Simulation summary

HISS gives a neutral vacant Sb site (Va_{Sb}) in Pt₆CrSb (No. 123) (simulation box of 32 atoms) a near-Fermi-level density of states (DOS, window half-width ≈ 0.4 eV) of 0.417 states/eV per atom, an electron spin polarization in an energy window around E_F of 9.71 % and a largest local spin magnetic moment μ_spin of 3.433 Bohr magnetons.
mBEEF predicts that I substituting for Te in Sc6CuTe2 (P-62m) (1 in 6) has a near-Fermi-level density of states (DOS, window half-width ≈ 0.4 eV) of 0.968 states/eV per atom.
BEEF-vdW predicts that P substituting for O (site 1 of 2) in Cu4O3 (I41/amd) (1 in 12) has a near-Fermi-level density of states (DOS, window half-width ≈ 0.4 eV) of 0.338 states/eV per atom, an electron spin polarization in an energy window around E_F of -2.91 %, a total magnetic moment per cell of 2.673 Bohr magnetons and a largest local spin magnetic moment μ_spin of 0.375 Bohr magnetons.
mTASK gives a neutral Ir-on-Ta antisite (Ir_{Ta}) in IrTa₂B₂ (No. 127) (simulation box of 30 atoms) a near-Fermi-level density of states (DOS, window half-width ≈ 0.4 eV) of 0.373 states/eV per atom.
r²SCAN+SOC predicts that Tl substituting for In in Mg4Pd3In (P4/mmm) (25% Tl) has a near-Fermi-level density of states (DOS, window half-width ≈ 0.4 eV) of 0.322 states/eV per atom.
PBEsol predicts that a neutral Ni-on-Ag antisite (Ni_{Ag}) in Ag₂Ni₇ (No. 162) (simulation box of 27 atoms) has a near-Fermi-level density of states (DOS, window half-width ≈ 0.4 eV) of 1.489 states/eV per atom, an electron spin polarization in an energy window around E_F of -64.87 %, a total magnetic moment per cell of 12.89 Bohr magnetons and a largest local spin magnetic moment μ_spin of 0.661 Bohr magnetons.
r2SCAN gives Al₄Ti₁₂C₇P (No. 6) (small pair separation) a near-Fermi-level density of states (DOS, window half-width ≈ 0.4 eV) of 0.341 states/eV per atom and a pair interaction energy (negative = attractive) of -0.309 eV.
rev-vdW-DF2 predicts that Hf2Mo3Si4 (P21/c) has a near-Fermi-level density of states (DOS, window half-width ≈ 0.4 eV) of 0.550 states/eV per atom.
r2SCAN gives Ir-site Fe (Fe_{Ir}) (site 2 of 2) in Ir₃MoZr₄ (No. 139) (site fraction 1/12) a near-Fermi-level density of states (DOS, window half-width ≈ 0.4 eV) of 0.426 states/eV per atom, an electron spin polarization in an energy window around E_F of 7.37 %, a total magnetic moment per cell of 0.923 Bohr magnetons and a largest local spin magnetic moment μ_spin of 1.853 Bohr magnetons.
OFR2 gives Ni₃Co₃La₃As₅P (No. 3) (widely separated impurity pair) a near-Fermi-level density of states (DOS, window half-width ≈ 0.4 eV) of 0.613 states/eV per atom.
PBEsol gives Zn substituting for Al (site 3 of 3) in Ca2Ag4Al5 (Fmmm) (1 in 15) a near-Fermi-level density of states (DOS, window half-width ≈ 0.4 eV) of 0.316 states/eV per atom.
PBEsol predicts that a neutral vacant Ag site (Va_{Ag}) in AgTeF₆ (No. 225) (simulation box of 32 atoms) has a near-Fermi-level density of states (DOS, window half-width ≈ 0.4 eV) of 0.176 states/eV per atom.
optB88-vdW predicts that Hf3Sn2Se5Te5 (P1) has a near-Fermi-level density of states (DOS, window half-width ≈ 0.4 eV) of 0.226 states/eV per atom.
HSE06 predicts that a neutral W-on-Cr antisite (W_{Cr}) in CrWTa₄ (No. 123) (simulation box of 24 atoms) has a near-Fermi-level density of states (DOS, window half-width ≈ 0.4 eV) of 0.833 states/eV per atom.
r2SCAN predicts that TaNbCr3Ni (P2/m) (remark: doubtful: the cells may be in different spin or electronic states, so their differences needn't come from the stated change) has a near-Fermi-level density of states (DOS, window half-width ≈ 0.4 eV) of 1.159 states/eV per atom.
r2SCAN gives W₂Nb₅ (No. 139) a near-Fermi-level density of states (DOS, window half-width ≈ 0.4 eV) of 0.959 states/eV per atom.